Calculations on a Ga–In defect pair (Ga_Sn–In_Sn) in rutile stannic oxide in No. 136 (charge -1, spin 1/2, about Cs symmetry, nucleus: Sn with 6 O at 2.01 to 2.16 Å, 2.16 Å from the atom with the most spin) with hybrid DFT (HSE06) (remark: the isotropic part lacks core polarization) yield an A(¹¹⁹Sn) principal value (smallest in magnitude) of 131 MHz, a principal ¹¹⁹Sn hyperfine coupling constant of intermediate magnitude of 136 MHz and a tin-119 hyperfine tensor eigenvalue with the largest absolute value of 154 MHz.
Calculations on Sn on In's site next to Zn on In's site in bixbyite In2O3 in Ia-3 (charge +1, spin 1/2, on the In site with 6 O at a mean 2.19 Å and the In site with 6 O at a mean 2.19 Å, about C1 symmetry, nucleus: Sn with 6 O at 2.06 to 2.14 Å, part of the defect, 5.67 Å from the atom with the most spin) with hybrid DFT (HSE06) (remark: a lower, rearranged state exists; the isotropic part lacks core polarization) yield an A(¹¹⁹Sn) principal value (smallest in magnitude) of 1.31 MHz, a principal ¹¹⁹Sn hyperfine coupling constant of intermediate magnitude of 1.73 MHz and a tin-119 hyperfine tensor eigenvalue with the largest absolute value of 1.79 MHz.